PET-OMat-S+D3(BJ) (machine-learned potential) gives Au4BiNa2Rb6Sb3 (Cm, no. 8) a shear modulus (Hill average) of 6.80 GPa, a Young's modulus (Hill average) of 18.19 GPa, a highest zone-centre vibration of the computed cell of 175.4 cm⁻¹, an energy of mixing from Rb3NaAu2Sb2 and Rb3NaAu2Bi2 in the Pm structure of 1.757 meV/atom, a Poisson's ratio (Hill average) of 0.337 and a longitudinal speed of sound in a polycrystal of 2.170 km/s. PBEsol predicts that Bi2CaCdN2Sr4 (P4/mmm, no. 123) has a shear modulus (Hill average) of 39.81 GPa, a Young's modulus (Hill average) of 95.49 GPa, an elastic constant C11 of 104.0 GPa, an elastic constant C12 of 16.21 GPa, an elastic constant C13 of 31.38 GPa and an elastic constant C33 of 112.9 GPa. PBEsol gives Be2AsN3 (Cmc21) a shear modulus (Hill average) of 153.3 GPa, a Young's modulus (Hill average) of 365.6 GPa, a Poisson's ratio (Hill average) of 0.192, a longitudinal speed of sound in a polycrystal of 9.651 km/s, a transverse speed of sound in a polycrystal of 5.957 km/s and an elastic Debye temperature of 953.2 K. PBEsol predicts that MgZn2HgSeTe3 (Pm) has a shear modulus (Hill average) of 17.93 GPa, a Young's modulus (Hill average) of 47.66 GPa, a highest zone-centre vibration of the computed cell of 275.1 cm⁻¹, an energy of mixing from MgZn3SeTe3 and MgHg3SeTe3 in the Pmm2 structure of 4.021 meV/atom, a Poisson's ratio (Hill average) of 0.329 and a longitudinal speed of sound in a polycrystal of 3.481 km/s. PET-OMAD-S (machine-learned potential) predicts that AuCa5Pd4 (P4/mmm, no. 123) has a shear modulus (Hill average) of 22.12 GPa, a Young's modulus (Hill average) of 58.95 GPa, an elastic constant C11 of 78.10 GPa, an elastic constant C12 of 50.08 GPa, an elastic constant C13 of 47.94 GPa and an elastic constant C33 of 80.24 GPa. HSE06 gives K4Pd2Te3Se (Cm) a shear modulus (Hill average) of 7.77 GPa, a Young's modulus (Hill average) of 21.05 GPa, an energy of mixing from K2PdSe2 and K2PdTe2 in the Cmc21 structure of 9.655 meV/atom, a Poisson's ratio (Hill average) of 0.354, a longitudinal speed of sound in a polycrystal of 2.853 km/s and a transverse speed of sound in a polycrystal of 1.355 km/s. LDA predicts that AsB3N2 (R32, no. 155) has a shear modulus (Hill average) of 37.52 GPa, a Young's modulus (Hill average) of 91.94 GPa, an elastic constant C11 of 334.4 GPa and an elastic constant C12 of 47.28 GPa. PET-OMAD-S (machine-learned potential) gives As2Ge2KNa (P3m1, no. 156) a shear modulus (Hill average) of 19.76 GPa, a Young's modulus (Hill average) of 49.26 GPa, an elastic constant C11 of 67.75 GPa, an elastic constant C12 of 20.03 GPa, an elastic constant C13 of 18.33 GPa and an elastic constant C33 of 47.07 GPa. MACE-MPA-0 (machine-learned potential) gives Fe6Ga (R-3m, no. 166) a shear modulus (Hill average) of 76.67 GPa, a Young's modulus (Hill average) of 201.2 GPa, an elastic constant C11 of 313.5 GPa, an elastic constant C12 of 132.1 GPa, an elastic constant C13 of 98.87 GPa and an elastic constant C33 of 322.0 GPa. PET-OMat-S (machine-learned potential) gives AlInN3Sc (C2/c, no. 15) a shear modulus (Hill average) of 119.2 GPa, a Young's modulus (Hill average) of 297.8 GPa, a Poisson's ratio (Hill average) of 0.249, a longitudinal speed of sound in a polycrystal of 7.894 km/s, a transverse speed of sound in a polycrystal of 4.566 km/s and an elastic Debye temperature of 677.0 K. PBEsol gives AgAlGaNaO4 (I-4, no. 82) a shear modulus (Hill average) of 33.29 GPa, a Young's modulus (Hill average) of 89.95 GPa, an elastic constant C11 of 149.7 GPa, an elastic constant C12 of 79.96 GPa, an elastic constant C13 of 89.77 GPa and an elastic constant C33 of 104.0 GPa. PET-OMat-S (machine-learned potential) gives Ag3PS2Te2 (Pc, no. 7) a shear modulus (Hill average) of 10.95 GPa, a Young's modulus (Hill average) of 28.88 GPa, a highest zone-centre vibration of the computed cell of 504.5 cm⁻¹, a Poisson's ratio (Hill average) of 0.319, a longitudinal speed of sound in a polycrystal of 2.837 km/s and a transverse speed of sound in a polycrystal of 1.464 km/s. MACE-MPA-0 (machine-learned potential) predicts that Co4Cr3Ge4Mn5 (P-43m, no. 215) has a shear modulus (Hill average) of 81.13 GPa, a Young's modulus (Hill average) of 206.9 GPa, a highest zone-centre vibration of the computed cell of 282.6 cm⁻¹, an energy of mixing from Cr2CoGe and Mn2CoGe in the F-43m structure of -41.30 meV/atom, a Poisson's ratio (Hill average) of 0.275 and a longitudinal speed of sound in a polycrystal of 5.620 km/s. PET-OMat-S (machine-learned potential) gives Ag2GeTe3 (Cmc2_1, no. 36) a shear modulus (Hill average) of 11.68 GPa, a Young's modulus (Hill average) of 31.85 GPa, a Poisson's ratio (Hill average) of 0.364, a longitudinal speed of sound in a polycrystal of 3.080 km/s, a transverse speed of sound in a polycrystal of 1.425 km/s and an elastic Debye temperature of 150.1 K. PET-OMAD-S (machine-learned potential) predicts that Au4C6SSe5 (P1, no. 1) has a shear modulus (Hill average) of 13.44 GPa, a Young's modulus (Hill average) of 34.26 GPa, a highest zone-centre vibration of the computed cell of 1461 cm⁻¹, a Poisson's ratio (Hill average) of 0.274, a longitudinal speed of sound in a polycrystal of 2.477 km/s and a transverse speed of sound in a polycrystal of 1.382 km/s. PBEsol gives FRb3S (Pm-3m, no. 221) a shear modulus (Hill average) of 12.73 GPa, a Young's modulus (Hill average) of 32.32 GPa, an elastic constant C11 of 54.37 GPa, an elastic constant C12 of 7.91 GPa, an elastic constant C44 of 8.31 GPa and a Poisson's ratio (Hill average) of 0.270.